Calculated properties

| formula | symmetry | system | functional | result |
|---|---|---|---|---|
| CuAlTe<sub>2</sub> | I-42d | V<sub>Cu</sub>, at the chemical potential limit most favorable to the defect | r2SCAN+rVV10 with HSE06 band edges | defect formation energy of the 0 charge state for E<sub>F</sub> at the valence band edge 0.49 eV; defect formation energy of the -1 charge state for E<sub>F</sub> at the valence band edge 0.54 eV |
| Mg<sub>x</sub>Zn<sub>1−x</sub>WO<sub>4</sub> (x = 0.65) | P2/c | random mixed crystal | r2SCAN | energy of mixing -0.3 meV atom⁻¹; solid-solution interaction parameter W -0.007 eV per shared site; calculated density 7.25 g/cc; relative volume of mixing ΔV<sub>mix</sub>/V<sub>Vegard</sub> 0.0 % |
| SrCo<sub>2</sub>Sn<sub>8</sub>(010) surface | Cccm | terminated by a half-occupied layer of Sn, with 2 Sn and Sn beneath | r2SCAN | vacuum work function 4.29 eV |
| SrP<sub>3</sub>(20-3) surface | C2/m | SrP<sub>5</sub>-terminated, with SrP beneath, from the bulk band edges | r2SCAN | ionization potential 3.99 eV |